Simulation summary

compound	case	functional	remark	result
clean amorphous InGaZnO4	O atom (bonded to C, and to Ga of the surface) of intact adsorbed CO2, coverage 0.86 per nm²	r²SCAN ΔSCF on r²SCAN+rVV10 geometries	its lab check passed, but had no case like this; one small patch, and a learned potential made the glass; a bond of the surface opens	O 1s XPS binding energy referred to the vacuum level of the surface before adsorption and calibrated to a single measured peak 538.03 eV; O 1s binding energy shift relative to the substrate peak 2.00 eV; initial-state contribution to the substrate-referenced oxygen 1s binding-energy shift 0.70 eV; O 1s final-state shift vs. the substrate line 1.30 eV
(2×1)-reconstructed silicon (100) surface with one fluorine atom bonded to each dimer atom	one impact of a neutral 25 eV Ar atom, incident along the normal, aimed at a point 0.1 Å from the highest Si atom, on a line that passes 0.59 Å from F 1.5 Å above the top and 0.10 Å from Si at the top, slab at 0 K, depths below the host's highest atom, negative above it	r²SCAN molecular dynamics	one trajectory, not a mean	projectile depth d(t = 1.2 fs) -4.69 Å; projectile depth d(t = 7.1 fs) -4.04 Å; projectile depth d(t = 13.1 fs) -3.39 Å; projectile depth d(t = 19.7 fs) -2.76 Å; projectile depth d(t = 21.3 fs) -2.63 Å; projectile depth d(t = 30.3 fs) -2.14 Å